DFT results

| formula | space group | case | theory | shortest Bi–Al bond length, q = +1 [Å] | magnitude of the Bi displacement from its lattice site for defect charge +1 [Å] |
|---|---|---|---|---|---|
| InAl3P4 | P-43m | Bi on P's site, an ordered alloy | r²SCAN | 2.67 | 0.09 |